With r2SCAN+rVV10, we obtain for the band of the bend of CH bonded to two C (mixed with the motion of the slab's own bonds; the 8th highest in wavenumber of 8 such; one mode per cell) at the reacting site after the step O-H* + SiPh(OMe)3 → O-SiPh(OMe)2* + MeOH on low-cristobalite SiO2(101) (single-silanol coverage: 4.9 nm⁻²) (1.6 nm² cell) (remark: the product may have lower forms; less sure, as it couples to atoms that were held) a contribution of the assigned motion to the band of 51 %.